1. Ti4O5 [I4/m], S substituting for O (5-fold site), 1 in 20: GFN1-xTB (tight binding) D(E) averaged from about 0.4 eV below to about 0.4 eV above EF 1.959 states/eV per atom
2. Rh4TiMg3 [R-3m], neutral Mg vacancy (next to 6 Mg and 8 Rh), periodic cell with 32 atoms: r2SCAN+rVV10 D(E) averaged from about 0.4 eV below to about 0.4 eV above EF 0.435 states/eV per atom
3. MnSr2S2F2 [P-4m2]: optB88-vdW calculated largest gap near EF 1.889 eV, calculated energy gap between occupied and unoccupied states 1.889 eV
4. Ta2WMo2 [Fmm2], (010) surface, 6.8 Å film: MS0 D(E) averaged from about 0.2 eV below to about 0.2 eV above EF 0.974 states/eV per atom
5. MnLa2MgO6 [R-3], Cu-for-Mg substitution, on 1 of 4 sublattice sites: DFT (r2SCAN) ΔE_sub 5.00 eV
6. Al3Ru8Ti5 [P2/m], neutral Ru-on-Ti antisite defect (next to 1 Al, 8 Ru and 5 Ti), pure-element reservoirs, 32-atom supercell: PET-OMAD-S (machine-learned potential) defect formation energy 2.71 eV
7. InGa3S4 [R3m], neutral In vacancy, 32-atom cell: TASK (remark: doubtful: the moment doesn't fit the electron count, so bands are partly filled on this k-mesh) total spin magnetic moment of the cell 0.778 μ_B, maximum site-projected spin moment 0.165 μ_B
8. Al7Co3MoTa [P1], Si-for-Al substitution (next to 10 Al, 1 Mo and 1 Ta), on 1 of 21 sublattice sites: hybrid DFT (HSE06) ΔE_sub 0.16 eV
9. Bi3Hf2Cu [P-4m2]: hybrid DFT (HSE06) D(E) averaged from about 0.4 eV below to about 0.4 eV above EF 0.411 states/eV per atom
10. Ir5CuAl4 [P4/mmm], (110) surface, 4.2 Å film: DFT (r2SCAN) average nearest-neighbor distance 2.538 Å, slab thickness between the outermost nuclei 2.410 Å, minimum atomic pair distance r_min 2.500 Å
11. In3Al2N5 [R-3m], neutral In vacancy (site 2 of 2), 40-atom cell: DFT (r2SCAN) total spin magnetic moment of the cell 3 μ_B, maximum site-projected spin moment 0.200 μ_B
12. MgSc2B6 [P6/mmm]: vdW-DF-cx (remark: doubtful: it includes the strain energy of another functional's geometry) formation energy per atom -0.66 eV atom⁻¹
13. Al2Au4Sr3 [C2/m], (010) facet, 9.1 Å thick layer: hybrid DFT (HSE06) (remark: doubtful: it includes the strain energy of another functional's geometry) specific surface energy 0.81 J/m²
14. BaPd2Ga [P63/mmc], (11-20) surface, 8.8 Å film: DFT (r2SCAN) calculated bandgap energy 0.00 eV
15. TaIrCo4 [F-43m], neutral Co vacancy, 24-atom cell: DFT (r2SCAN) average outward breathing displacement of the defect's nearest neighbours -0.104 Å, greatest distance moved by any host atom 0.114 Å
16. α-cadmium diphosphide, Te-for-P substitution (site 2 of 2), on 1 of 16 sublattice sites: DFT-LDA ΔE_sub 1.39 eV